Crystal & Space group & System & Theory & Remark & Result \\
\hline
reaction H$_{2}$* → 2 H* on Co/Si-terminated CoSi(100) precovered with 17.9 H per nm² & - & lateral cell area: 1.17 nm² & harmonic transition-state theory on rev-vdW-DF2 & this method missed its lab check on clean surfaces' barriers; getting through the layer probably has a higher barrier & log10 of the forward rate constant in s⁻¹ (200 °C) 9.3; log10 of the forward rate constant in s⁻¹ (300 °C) 9.4; log10 of the forward rate constant in s⁻¹ (400 °C) 9.5; log10 of the backward rate constant in s⁻¹ (300 °C, per site at unit coverages) 13.1; log10 of the reaction probability per collision from the gas (300 °C, if the layer doesn't block it) -2.3 \\
substitutional P on a Si site at the C54 TiSi$_{2}$(001)/N-terminated TiN(111) coincidence interface & - & substituting on the most open Si site, one solute atom per 1.38 nm², matched at 7:19 surface cells, rotated by 4.2°, TiN strained by -3.1% and -3.6%, with a the shortest axis and c the longest & DFT-r2SCAN & not checked against measurements; an idealized interface, with no sites tried inside the TiN; may depend strongly on the coverage & segregation energy from a substitutional site in bulk TiSi2 (negative if bound) 0.51 eV \\
wurtzite AlN & P63mc & Li on Al's site, charge 0, spin 1, about Cs symmetry, nucleus: N with 3 Al at 1.83 to 1.86 Å and 1 Li at 1.90 Å, 3.32 Å from the atom with the most spin, mean of 2 alike & DFT-HSE06 & - & net p spin on the atom (in its PAW sphere) 0.061 electrons \\
α-cristobalite SiO2(101) with 4.9 single silanols per nm² & - & band of the Si-O stretch of OH bonded to Si (the lower in wavenumber of 2 such; one mode per cell) at the reacting site before the step O-Hf(C5H5)(NMe2)2* → O-HfH(C5H5)(NMe2)* + MeN=CH2 (earlier: HfCp(NMe2)3 binds at O-H and loses NMe2 as HNMe2), 1.6 nm² cell & rev-vdW-DF2 & not checked against measurements & infrared intensity (per cell, field normal to the surface) 27 km/mol \\
an O vacancy near the interface of SiO2 on 4H-SiC(11-20) & - & 3.2 Å into the amorphous SiO2 from interface 1, total charge 0, reaction: Si-Si + H2 → Si-H + H-Si & r²SCAN+rVV10 & one path at one site in one model; may include a change elsewhere in the stack; not checked against measurements & forward barrier 2.64 eV; reverse barrier 2.68 eV; reaction energy (final less initial state) -0.04 eV \\
LiF surface with (100) orientation & - & ligand transfer F* + CF3COOH → CF3COO* + HF, which hands CF3COO to a top Li atom (originally bonded to 5 F), A = 1.18 nm² per surface cell & ωB97M-V//r²SCAN+rVV10 & not checked against measurements & adsorption energy before reaction (negative if bound) -0.64 eV \\
wurtzite ZnO & P63mc & Ir on Zn's site, charge 0, spin 3/2, about C3v symmetry, nucleus: Ir with 4 O at 2.13 to 2.15 Å, part of the defect and with the most spin & PBEsol on HSE06 geometries & - & net spin on the atom (in its Voronoi cell) 2.060 electrons \\
non-crystalline In-Zn oxide of metal composition In:Zn = 2:1 & - & O atom (bonded to 1 In and 3 Zn; 2.69 Å from the defect) at an O vacancy with one H 3.7 Å away (charge -1; as H on metal; the missing O was bonded to 1 In and 2 Zn; the metals nearest to the vacant site are Zn at 1.7 Å, In at 1.8 Å, Zn at 1.8 Å, Zn at 3.0 Å and In at 3.4 Å) & HSE06 on r²SCAN geometries & such values missed their lab check; a learned potential made the glass; it may ionize in a larger cell; metals trap two of the electrons, and in HSE06 such forms are almost never as stable as charge +1 & quadrupole coupling C_Q of ¹⁷O 2.54 MHz \\
NH$_{3}$-assisted hydrolysis of the Si–O bond in Si(OH)$_{3}$-OH in water & - & 3 added explicit waters, c(etchant) = 1 mol/L, along the associative path & DLPNO-CCSD(T)/CBS//B3LYP-D4 plus ωB97M-V/SMD solvation & this method missed its lab check & Gibbs energy of the reactant complex relative to the separated reactants (25 °C) 27.4 kJ/mol; Gibbs energy of the first transition state relative to the separated reactants (Si-O forms, 25 °C) 64.4 kJ/mol; Gibbs energy of the first intermediate relative to the separated reactants (adduct, 25 °C) 58.9 kJ/mol; Gibbs energy of the second intermediate relative to the separated reactants (adduct, 25 °C) 50.1 kJ/mol; Gibbs energy of the third intermediate relative to the separated reactants (adduct, 25 °C) 59.3 kJ/mol; Gibbs energy of the fourth transition state relative to the separated reactants (Si-O breaks, 25 °C) 64.9 kJ/mol \\
an α-In2Se3-type monolayer of AlGaSe3 (Se-Al-Se-Ga-Se from the bottom) & - & the polar form is the one with its fourfold metal below, in the reversed form with its fourfold metal above, on the polar form's lattice & r²SCAN+rVV10 & not checked against measurements & valence band maximum relative to the vacuum above (at 0.24 of the way from Γ to M) -5.118 eV; conduction band minimum relative to the vacuum above (at Γ) -3.485 eV \\
amorphous In-Ga-Zn-O (In:Ga:Zn = 3:2:1) & - & O atom (bonded to 1 In, 1 Ga and 1 Zn; 3.51 Å from the defect) at an O vacancy (charge +2; the missing O was bonded to 1 In and 2 Ga; nearest metals Ga at 1.9 Å, Ga at 2.1 Å, In at 2.1 Å, In at 3.3 Å and Ga at 3.5 Å) & HSE06 on r²SCAN geometries & such values missed their lab check; a learned potential made the glass; includes a lasting rearrangement of the glass & quadrupole coupling C_Q of ¹⁷O 3.62 MHz \\
ZnSnO$_{3}$ glass & - & reaction Sn-O + HF → Sn-F + H-O of one molecule with one Sn-O bond, for one 2.05 Å Sn–O bond chosen for its low-energy transition state, attacked Sn coordinated by 6 O, leaving O by 3 Sn, Sn–O–Sn angles 109° and 144° to that bond & r²SCAN on r²SCAN+rVV10 geometries & barely checked against measurements; a learned potential made the glass; probably about 0.2 eV too low, to judge by coupled cluster on molecules; the search is unsure in glasses with a metal; the attacked bond doesn't fully break & activation barrier (from the molecule's lowest state beside the bond) 0.25 eV \\
amorphous In-Ga-Zn-O (In:Ga:Zn = 5:1:3) & - & O atom (bonded to 1 In and 2 Ga; 3.03 Å from the defect) at interstitial H (charge -1; as a hydroxyl; nearest metals In at 2.5 Å, In at 2.6 Å, In at 2.6 Å, Ga at 2.7 Å and Zn at 3.0 Å) & DFT-r2SCAN & not checked against measurements; a learned potential made the glass; it may ionize in a larger cell; metals trap two of the electrons, and in HSE06 such forms are almost never as stable as charge +1; without the cell's charged background, about 0.2 eV higher per unit of positive charge; with the core hole its sign may differ & initial-state O 1s binding-energy shift (relative to its element's mean in the defect-free film) 0.60 eV; initial-state O 1s binding-energy shift (relative to the same atom without the defect) 0.00 eV \\
monoclinic HfO2 & P21/c & Sc on Hf's site next to Ta on Hf's site, charge -1, spin 1/2, about C1 symmetry, nucleus: Ta with 7 O at 2.01 to 2.24 Å, part of the defect and with the most spin & DD-PBE0 on HSE06 geometries & transition-metal guests' couplings missed their lab check; the orbital term is left out, and may be large; the isotropic part lacks core polarization & axial ¹⁸¹Ta hyperfine coupling b (A∥ = a + 2b) -70.6 MHz \\
tetragonal strontium titanium trioxide & I4/mcm & nickel dopant on a titanium site, spin state with total moment 1 μB for defect charge -1 and 2 μB for defect charge -2 & DFT-r2SCAN & one charge is never the lowest (negative U); depends on the cell's size; may include a distortion of the host itself; such barriers missed their lab check, and real ones can be far lower & classical capture barrier from the configuration-coordinate curves (electron capture at charge -1) 0.08 eV; Marcus capture barrier (electron capture at charge -1) 0.10 eV; classical capture barrier from the configuration-coordinate curves (hole capture at charge -2) 0.01 eV; Marcus capture barrier (hole capture at charge -2) 0.01 eV \\
α-aluminum(III) oxide & R-3c & complex formed by a carbon dopant on an aluminum site and a magnesium dopant on an aluminum site, global-minimum configuration found for each charge state & DD-r²SCAN & not checked against measurements & relaxation volume (charge 0) 5.0 Å³; slope of the formation energy with tensile biaxial strain in the (001) plane (charge 0) -36 meV/%; slope of the formation energy with tensile strain under uniaxial stress along [100] (charge 0, minimum over orientations) -26 meV/%; slope of the formation energy with tensile strain under uniaxial stress along [100] (charge 0, maximum over orientations) -4 meV/% \\